Simulation summary

According to HSEsol, cubic PbTiO3 [Pm-3m] has a calculated band gap of 2.65 eV.

At the PBE0@PBE level, SnCO4 [I-4] shows a calculated band gap of 5.10 eV.

According to DFT (LDA), Cd₂ZnSSe₂ [Cm] has a calculated band gap of 0.70 eV.

According to HSE06@PBE, SnGeO₄ [P2/c] (biaxial ε∥ = -2%, (001) plane) has a calculated band gap of 3.11 eV.

At the rev-vdW-DF2 level, InB₂P₃ [Fmm2] shows a calculated band gap of 0.00 eV.

At the DFT (LDA) level, MgSnO3 [Pm-3m] shows a calculated band gap of 0.76 eV. As measured, MgSnO3 (phase not stated) has an optical gap of 3.38 eV (film, direct allowed, spray-deposited from 1:1 Mg:Sn solution, annealed at 500 C, Tauc plot).

According to PBEsol+D3(BJ), BaBiO₂Br [I4mm] (-1% uniaxial strain parallel to [110]) has a calculated band gap of 1.54 eV.

At the DFT (PBEsol) level, TaNb3V2C3 [Cm] (+4.5% shear strain between [001] and [010]) shows a calculated band gap of 0.00 eV.

At the mBJ level, Sr₂ZrHfO₆ [Fm3̄m] shows a calculated band gap of 4.71 eV.

According to TPSS, Ta₂NbSi₆ [C222] (biaxial ε∥ = -3%, (001) plane) has a calculated band gap of 0.00 eV.

At the WC level, PdRh3 [Pm-3m] shows a calculated band gap of 0.00 eV.

According to HSE06@PBE, β-Si₃N₄ has a calculated band gap of 5.68 eV. Measurements on Si3N4 (amorphous) find a band gap of 5.0 eV (stoichiometric).